First-principles data

Formula; Case; Method; Remark; Ionization potential [eV]
SnGeHf2O6; sheet; DFT-PBEsol; doubtful; 5.9
SnGeSe2; two-dimensional structure; DFT-HSE06; -; 5.1
BiSbSe2Te; sheet, +1% biaxial strain in its plane; SCAN; -; 5.9
WSe2; two-dimensional structure, on the lattice of WS2; DFT-PBEsol; -; 5.0
Hg2CrO4; sheet, on the lattice of Hg2MoO4; DFT-PBE; doubtful; 7.4
ZrPtS2Se2; two-dimensional structure; DFT-PBE; doubtful; 5.7
CrBr3; two-dimensional structure; PW91; -; 6.4
ScGe2SbS5; sheet, -2% biaxial strain in its plane; DFT-PBE; doubtful; 6.3
PbSnO2; sheet, +1.5% uniaxial strain along a shortest lattice vector; DFT (LDA); doubtful; 5.7
AsP; sheet, -0.75% biaxial strain in its plane; HSE06@PBE; -; 4.7
PbFI; two-dimensional structure, +0.75% biaxial strain in its plane; DFT-r2SCAN; -; 6.9
ZrNBr; sheet; DFT-PBEsol; -; 6.4
WMoS4; sheet; revPBE; -; 5.8
WTe2; two-dimensional structure; HSE03; -; 4.9
PtSSe; two-dimensional structure, +1.5% biaxial strain in its plane; DFT-r2SCAN; -; 6.2
SnGeSeTe; two-dimensional structure; HSE06@PBE; doubtful: the step to a band edge, which was taken from another method's bands, may not hold here; 3.9
LiBiCl4; two-dimensional structure; HSE06@PBE; -; 8.0
GaS; two-dimensional structure, +1.2% biaxial strain in its plane; RPBE; -; 6.1
BO2N; sheet, -0.5% uniaxial strain in its plane, at right angles to a shortest lattice vector; rev-vdW-DF2; doubtful; 7.8
Ga6Te3Se2S; sheet, +6% uniaxial strain along a shortest lattice vector, other dimensions held; DFT-r2SCAN; doubtful; 5.9
In8Te2Se5S; two-dimensional structure; LAK; -; 6.0
HfZrS4; two-dimensional structure, -1% biaxial strain in its plane; DFT (LDA); -; 6.4
GeBiSbTe4; two-dimensional structure, +3% uniaxial strain along a shortest lattice vector, other dimensions held; HSE06@PBE; doubtful; 4.8
InGaS2; sheet, on the lattice of InGaSe2; DFT-HSE06; doubtful; 6.7
GeSb2S4; two-dimensional structure; DFT (LDA); doubtful; 5.2
PtO2; sheet; DFT-PBE; -; 7.0
GeBi2S2Te2; sheet; DFT-PBEsol; doubtful; 5.6
MoTe2; two-dimensional structure; HSE06@PBE; -; 5.0
BiSbSeTe2; two-dimensional structure, +3.2% uniaxial strain in its plane, at right angles to a shortest lattice vector, other dimensions held; DFT-PBE; doubtful; 5.3
SnSSe; two-dimensional structure; PBE+SOC; -; 6.1
Al2SeS; two-dimensional structure; optB88-vdW; -; 6.1
InSbSeTe2; two-dimensional structure; DFT-r2SCAN; doubtful; 5.3